amorphous In-Ga-Zn oxide (In:Ga:Zn = 1:1:4), Zn atom (bonded to 4 O; 2.75 Å from the defect) at interstitial H (charge -1; as a hydroxyl; nearest metals Zn at 2.5 Å, Zn at 2.5 Å, Zn at 2.5 Å, Zn at 2.8 Å and Ga at 3.2 Å) | HSE06 on r²SCAN geometries (remark: such values missed their lab check; a learned potential made the glass; it may ionize in a larger cell; metals trap two of the electrons, and in HSE06 such forms are almost never as stable as charge +1) | QCC C_Q for Zn-67: -18.8 MHz
AlAs, Ga_i defect, minimum-energy geometry along the jump path | r²SCAN (remark: not checked against measurements) | relaxation volume of the defect with charge +1, electron chemical potential at the VBM: 15.4 Å^3 | ΔV_rel (q = +1, E_F = E_C): 12.2 Å^3
pristine cobalt (0001) substrate, surface Co atom (bonded to 9 Co, and to C of the adsorbate; 0.2 Å above the adsorbate-free surface's top heavy atom; one of 3 alike) beside intact adsorbed tricarbonyl(1,3-cyclohexadiene)ruthenium, surface concentration Γ = 1.19 nm⁻² | r²SCAN ΔSCF on r²SCAN+rVV10 geometries (remark: its lab check passed, but had no case like this; its calibration, in a metal, may not carry over; about the mean of a spin-split line) | Co 2p3/2 binding energy (referenced to the Fermi level, calibrated to one measured line): 778.38 eV
the reaction RuCl(CO)* → RuCl* + CO* on Al/Ru-terminated RuAl(110) | harmonic transition-state theory on rev-vdW-DF2 (remark: this method missed its lab check on barriers; the barrier may be too low, as DFT didn't follow the whole path; an earlier saddle may be higher) | log10 of the rate constant of the forward reaction in s⁻¹ at 200 °C: 9.0 | log10 of the rate constant of the forward reaction in s⁻¹ at 300 °C: 9.8 | log10 of the rate constant of the forward reaction in s⁻¹ at 400 °C: 10.4 | log10 of the site-normalized backward rate constant in s⁻¹ at unit coverages, 300 °C: 5.9
acid dissociation [Au(CH2N5)(H2O)] ⇌ [Au(CH2N5)(OH)]⁻ + H⁺ in water, ligand, in any protonation state: 5-aminotetrazolate | ωB97M-V/SMD//B3LYP-D4 with 12 explicit outer waters (remark: this method missed its lab check; the method's mean absolute error on like measurements is 1.6 log units) | acidity constant pK_a at 25 °C: 6.5 | standard Gibbs free energy of reaction at 25 °C: 36.9 kJ/mol
cubic BN (F-43m) doped with Sn on 6.25% of the B sites (5.3×10²¹ cm⁻³), periodic charge-neutral doping, pristine r2SCAN lattice constants, SOC not included | TASK on r²SCAN geometries (remark: not checked against measurements) | doping-induced valence band edge shift (aligned at the host cores): -0.009 eV | Bloch spectral weight of the VB edge: 85 % | atom-projected weight of Sn at the valence band edge E_V: 4.4 % | shift of the conduction band minimum on doping, referenced to the host atomic cores: -0.438 eV | retained spectral weight at the conduction band minimum (CBM): 93 % | Sn character of the CBM: 21 %
monoclinic ZnGaInO4 in P2/m, V_Zn-N_O, ordered-cation cell, O site, neighbours 2 Ga + 2 Zn, d_avg = 2.03 Å, M = 0 μB (q = -1), M = 1 μB (q = -2), metastable at q = -1 | r²SCAN (remark: one charge is never the lowest (negative U); a lower electronic state was found; such barriers missed their lab check, and real ones can be far lower) | classical e⁻ capture barrier (CCD curve crossing, q_initial = -1): 0.44 eV | Marcus electron-capture barrier, q = -1: 0.66 eV | classical hole-capture energy barrier from the crossing of the configuration-coordinate curves, initial charge -2: 0.05 eV | Marcus barrier for valence-band hole capture by the -2 charge state: 0.05 eV
hexagonal Pd2Si in P-62m, vacancy-mediated beryllium diffusion, Pd-substitutional, in a pair with V_Pd, rich limits at Δμ_i = 0 or zero vacancy formation energy, whichever is reached first, without other compounds | RPBE on r²SCAN geometries (remark: the same calculation in r2SCAN missed its lab check; the whole cell distorts, so it may depend on the cell's size; diffusion in real samples may be far faster) | activation energy of diffusion with equilibrium vacancies, Pd-rich: 2.21 eV | activation energy of diffusion with equilibrium vacancies, Si-rich: 1.21 eV
bare rutile SnO2(110), ordered monolayer of the thiol C6H5F9S (R-SH → RS* + H*, R = 1H,1H,2H,2H-perfluorohexyl, H* on a surface anion), grafting density 3.11 molecules/nm², 2 per simulation cell | rev-vdW-DF2 (remark: not checked against measurements; sensitive to the slab's thickness) | energy change per molecule on reaction of the gas with the uncoated surface (negative if energy is released): -2.19 eV | reaction energy per unit area relative to the uncoated surface and gas-phase molecules (negative = favorable): -6.8 eV/nm²
amorphous form of Ga2O3, O atom (bonded to 3 Ga; 3.11 Å from the defect) at an O vacancy holding one H (charge +1; as H on metal; the missing O was bonded to 3 Ga; nearest metals Ga at 1.7 Å, Ga at 1.9 Å, Ga at 2.8 Å, Ga at 2.9 Å and Ga at 3.2 Å) | r²SCAN (remark: such values missed their lab check; a learned potential made the glass) | ¹⁷O QCC (C_Q): 6.17 MHz | asymmetry parameter of the nuclear quadrupole interaction: 0.28
clean Ge(100)-p(2×2) surface with asymmetric dimers, As atom (bonded to 3 H, and to Ge of the surface) of intact adsorbed AsH3, surface concentration Γ = 0.78 nm⁻² | PBEsol ΔSCF on r²SCAN+rVV10 geometries (remark: its lab check passed, but had no case like this; its calibration, in a metal, may not carry over; at best metastable, as a reacted form is lower) | E_B(As 3d5/2) (adsorbate-free surface E_vac = 0, calibrated to one experimental line): 48.04 eV
C in Fd-3m, Te on C's site, charge +1, 1 unpaired electron, no free-carrier scattering | PBEsol (partly with r²SCAN force constants) + T-matrix and Boltzmann transport (remark: the same calculation in r2SCAN missed its lab check on dopants that give free carriers; leaves out scattering by the defect's spin or reorientation; from a small supercell, whose images affect the defect strongly) | lattice heat conductivity for 1 × 10¹⁷ defects per cubic centimetre at room temperature: 2270 W/m·K | lattice thermal conductivity (LTC) with 1 × 10^18 defects/cm^3 at room temperature: 2020 W/m·K | κ_lat(300 K) at a defect concentration of 1×10¹⁹ cm⁻³: 1190 W/m·K | lattice thermal conductivity at room temperature for a defect concentration of 1 × 10²⁰ cm⁻³: 327 W/m·K
GaN, V_Ga-Si_Ga, total spin moment of 1 μB in the -1 charge state and 0 μB in the -2 charge state | HISS (remark: such values missed their lab check) | E_em for electron capture at q = -1 (vertical, if radiative): 1.00 eV | vertical photoionization energy for electron emission from charge state -2: 2.45 eV | E_em^vert (h⁺ capture, initial q = -2): 1.61 eV | vertical photoionization energy for hole emission from charge state -1: 3.06 eV
NbAl3 in I4/mmm, Pt migration by the vacancy mechanism, on Al's site, paired with a vacancy of Al | r²SCAN | μ(Pt) at the transition state: 0.14 μB | saddle-point relaxation volume: 1.8 Å^3 | shortest Pt–Al separation in the transition-state geometry: 2.42 Å | shortest Pt–Nb separation in the transition-state geometry: 2.67 Å
H3PO4-assisted Si-N hydrolysis step in aqueous etching of SiCN (modeled by the SiF3-NHCH3 cluster), 3 extra explicit H2O, [etchant] = 1 M, associative pathway | ωB97M-V/SMD//B3LYP-D4 (remark: this method missed its lab check) | relative electronic energy of the pre-reactive complex (separated reactants set to zero): -28.8 kJ/mol | ΔE_el (separated reactants → INT1 adduct): -52.2 kJ/mol | electronic energy of TS2 (2 H transfers) relative to the separated reactants: -41.6 kJ/mol | electronic energy of the second intermediate (adduct) relative to the isolated reactants: -122.7 kJ/mol | electronic energy of TS3 (Si–O bond formation) relative to separated reactants: -98.3 kJ/mol | third-intermediate (adduct) electronic energy relative to the reactants at infinite separation: -150.2 kJ/mol
amorphous phase of In-Ga-Zn-O with 2:3:1 cation stoichiometry, O atom (bonded to 2 In, 1 Ga and 1 Zn; 2.91 Å from the defect) at interstitial H (charge -1; as H on metal; nearest metals Ga at 1.9 Å, In at 1.9 Å, Ga at 3.0 Å, Ga at 3.2 Å and Ga at 3.3 Å) | HSE06 on r²SCAN geometries (remark: such values missed their lab check; a learned potential made the glass; usually not the lowest form at this charge) | ¹⁷O QCC (C_Q): 6.11 MHz
a Si vacancy near the interface of Al2O3 on Si(001), 3.0 Å into the Si from interface 2, the lower (001) face of Si against Al2O3, at a site bonded to 4 Si | HSE (remark: one site in one model; a broken-symmetry spin state) | M_tot (spin) for charge state 0: 0.00 μB | shortest Si···Si separation across the vacancy, charge state 0: 2.73 Å | peak single-atom spin from Hirshfeld population analysis, on Si, in the 0 charge state: -0.50 μB
α-cristobalite SiO2(101) with single silanols (one OH per surface Si) at 4.9 per nm², reaction O-As(OEt)2* + Sb(SiMe3)3 → O-As(OEt)(Sb(SiMe3)2)* + SiMe3(OEt) (ligand swap with a co-reactant; following O-H* + As(OEt)3 → O-As(OEt)2* + EtOH; the grafted As is bonded to one O of the surface), surface cell area 1.63 nm² | RPBE//r²SCAN+rVV10 (remark: not checked against measurements) | E_a from the adsorbed state: 2.33 eV | transition state energy with respect to the isolated reactants: 2.57 eV | activation energy of the reverse reaction starting from the adsorbed products: 2.61 eV | energetic span δE, max(E_j − E_i) with state j after state i, desorption included: 2.57 eV
protonolysis reaction Ta(OH)3I2(g) + H2O(g) → Ta(OH)4I(g) + HI(g) | ωB97M-V//ωB97X-D3(BJ) | Eckart tunnelling factor κ at 100 °C for the highest TS: 1 | Eckart tunnelling factor κ at 200 °C for the highest TS: 1 | Eckart tunnelling factor κ at 300 °C for the highest TS: 1 | Eckart tunnelling factor κ at 400 °C for the highest TS: 1
amorphous In-Zn-O with In:Zn = 2:1, O atom (bonded to 4 In; 3.49 Å from the defect) at interstitial H (charge -1; as a hydroxyl; nearest metals Zn at 2.4 Å, Zn at 2.6 Å, In at 2.7 Å, In at 2.8 Å and In at 2.8 Å) | r²SCAN (remark: not checked against measurements; a learned potential made the glass; it may ionize in a larger cell; metals trap two of the electrons, and in HSE06 such forms are almost never as stable as charge +1; without the cell's charged background, about 0.2 eV higher per unit of positive charge; with the core hole its sign may differ) | initial-state O 1s core-level binding energy shift relative to the O average in the defect-free film: 0.17 eV | initial-state O 1s core-level shift (CLS) from the same atom's binding energy in the pristine structure: -0.06 eV
reaction Rh(cod)(Cp)* → Rh(cod)* + (Cp)* on Rh(111) precovered with 7.6 O per nm², 1.57 nm² cell, cod: 1,5-cyclooctadiene | r²SCAN+rVV10//rev-vdW-DF2 (remark: the same calculation in rev-vdW-DF2 missed its lab check on clean surfaces' barriers; the layer rearranges into a higher form than its reference, and a lower one may exist; the layer has a lower arrangement that the search missed; the energy of spin polarization is rev-vdW-DF2's; the search may have missed a lower arrangement of the layer; the path may rise further; only an estimate, as no saddle converged; the slab's lower magnetic state isn't used) | activation energy from the adsorbed reactant: 1.06 eV
amorphous In-Ga-Zn oxide (In:Ga:Zn = 3:2:1), O atom (bonded to 2 In and 2 Ga; to 2 In and 1 Ga without the defect; 2.50 Å from the defect) at an O vacancy holding one H (charge -1; as H on metal; the missing O was bonded to 1 In, 1 Ga and 1 Zn; nearest metals In at 1.9 Å, Ga at 2.0 Å, Zn at 2.4 Å, In at 2.5 Å and Ga at 3.0 Å) | r²SCAN (remark: such values missed their lab check; a learned potential made the glass; it may ionize in a larger cell; metals trap two of the electrons, and in HSE06 such forms are almost never as stable as charge +1; includes a lasting rearrangement of the glass) | ¹⁷O QCC (C_Q): -1.81 MHz | asymmetry parameter of the nuclear quadrupole interaction: 0.17
reactant-side complex on the gas-phase abstraction pathway from Ti(CH3)Cl3 + O to Ti(CH2)Cl3 + OH, spin multiplicity 3 | PW6B95-D3(BJ)//ωB97X-D3(BJ) (remark: not checked against measurements) | relative enthalpy ΔH at 298 K (isolated reactants taken as zero): -133.6 kJ/mol
InAs, Cr_In defect, +1 charge state with 2 unpaired e⁻ | r²SCAN | distance between Cr and its 4 nearest As neighbours: 2.45 Å
monoclinic ZrO2 in P2_1/c, Nb_Zr-Cl_O, charge 0, spin 1, on the O site with 3 Zr at a mean 2.09 Å, about C1 symmetry, nucleus: Zr with 6 O at 2.04 to 2.26 Å and 1 Cl at 2.62 Å, 3.6 Å from the atom with the most spin | PBEsol on HSE06 geometries (remark: hardly checked against measurements for such a metal; the isotropic part lacks core polarization) | ⁹¹Zr anisotropic hyperfine coupling constant b (A∥ = a + 2b): -0.50 MHz
amorphous In-Ga-O with In:Ga = 3:1, O atom (bonded to 3 In; to 4 In without the defect; 2.67 Å from the defect) at interstitial H (charge -1; as a hydroxyl; nearest metals In at 2.3 Å, In at 2.4 Å, In at 2.7 Å, In at 2.9 Å and In at 2.9 Å) | HSE06 on r²SCAN geometries (remark: such values missed their lab check; a learned potential made the glass; metals trap two of the electrons, and in HSE06 such forms are almost never as stable as charge +1) | ¹⁷O QCC (C_Q): 3.87 MHz
parallel-plate capacitor of wurtzite-type AlN(0001) with both Nb(111) plates grounded, monodomain ferroelectric 8 cation layers thick, bcc Nb strained to be commensurate with it, sharp interfaces | RPBE on r²SCAN+rVV10 geometries (remark: not checked against measurements; an electrode reconstructed) | out-of-plane electric field E_z inside the film (negative if antiparallel to P): 1.2 MV/cm
reaction MoO(acac)2(OH)* + H* → MoO(acac)2* + H2O* on Mo(111), acac: acetylacetonate | rev-vdW-DF2 (remark: this method missed its lab check; close to its periodic image, so may depend on the cell's size; the barrier may be far too high, as the path may not begin at the reactant's lowest pose; only an estimate, as no saddle converged) | activation barrier with respect to the separately adsorbed reactants: 2.79 eV
Si0.5Ge0.5(100)-(2×1) with one H on each dimer atom, then O added at 3.3 per nm², recoil ejection of SiO2 from the surface, outward-normal kick to the whole SiO2 group incl. shared ligands, 1 Si-Ge, 1 Si-O and 2 O-Si bonds to the surface, Si 2.69 Å below the highest atom, 1.22 nm² cell, 0 K, one trajectory, 16.15 eV recoil | r²SCAN molecular dynamics | polar ejection angle θ of SiO at the moment of escape: 55 degrees | E_trans,∥(SiO) on clearing the surface: 1.28 eV | KE_rot + KE_vib of SiO as it clears the surface: 0.70 eV | kinetic energy of the substrate when the SiO group clears the surface: 2.72 eV | largest substrate-atom displacement u_max at the instant the emitted SiO gets clear: 1.50 Å
Ga diffusion along the Σ5 (210)[001] symmetric tilt grain boundary in fcc Cu | r²SCAN (remark: this method missed its lab check) | relative energy of substitutional Ga, referenced to the most stable Ga state there: 0.00 eV | energy of the Ga_Cu–v_Cu pair above the most favourable Ga configuration there: 0.33 eV | Ga interstitial(cy) energy relative to the Ga ground-state configuration there: 0.28 eV
stibnite Sb2S3 in Pnma, Ag on Sb's site, on the 4c site with 6 S neighbours at a mean 2.84 Å, in the growth that favours it most, with chemical potentials relative to the elements of -0.23 eV for Ag and -0.76 eV for Sb | r²SCAN+rVV10 with HSE06 band edges (remark: not checked against measurements) | defect formation energy at the valence band maximum (q = +1): 0.66 eV | defect formation energy at the valence band maximum (q = -1): 1.43 eV | defect formation energy at the valence band maximum (q = -3): 4.00 eV
gas-phase abstraction Co(Me-amd)2 + CH3 → Co(CH3NC(CH2)NCH3)(Me-amd) + CH4, Me-amd: N,N'-dimethylacetamidinate | transition-state theory with Eckart tunneling on PBE0-D3(BJ)//ωB97X-D3(BJ) (remark: not checked against measurements) | log₁₀[k_∞(100 °C)/(cm³ molec⁻¹ s⁻¹)]: -16.3 | log₁₀[k_∞(200 °C)/(cm³ molec⁻¹ s⁻¹)]: -15.7 | log₁₀[k_∞(300 °C)/(cm³ molec⁻¹ s⁻¹)]: -15.2 | log₁₀[k_∞(400 °C)/(cm³ molec⁻¹ s⁻¹)]: -14.8